Computed values

amorphous HfO2 with 6.7 OH/nm² after Mo(cht)(CO)3 → Mo(cht)(CO)2* + CO, reaction Mo(cht)(CO)2* + H2 → Mo(cht)(CO)(H2)* + CO (with further changes of bonds), 1.19 nm² periodic slab model; ωB97M-V//r2SCAN+rVV10 (remark: not checked against measurements; a higher saddle may lie on the way; a lower path may exist; one patch of a glass that a learned potential made; the precursor's own reaction is doubtful; the reference surface relaxed to a lower form; the surface rearranged as it relaxed); activation barrier from the adsorbed state 2.29 eV; apparent barrier (transition state vs. separated reactants) 2.17 eV
TiN(111) with θ(O) = 1 at the next N sites and θ(H) = 1/3 on top of the O, reaction O-H* + Hf(MeCp)2Me2 → O-Hf(MeCp)Me2* + MeCpH (Hf(MeCp)2Me2 = dimethylbis(methylcyclopentadienyl)hafnium), 1.62 nm² periodic slab model; optB88-vdW//r2SCAN+rVV10 (remark: r2SCAN+rVV10 missed its lab check on barriers; a higher saddle may lie on the way; an unconfirmed saddle); activation barrier from the adsorbed state 1.42 eV; apparent barrier (transition state vs. separated reactants) 0.26 eV
α-cristobalite SiO2(101) with 4.9 OCH3 per nm², reaction OMe* + MoCl5 → Cl* + MoCl4(OMe), 1.63 nm² cell; HSE06-D3(BJ)//r2SCAN+rVV10 (remark: r2SCAN+rVV10 missed its lab check on barriers; an approximate top, which may be no true saddle); activation barrier from the adsorbed state 1.22 eV; apparent barrier (transition state vs. separated reactants) 0.40 eV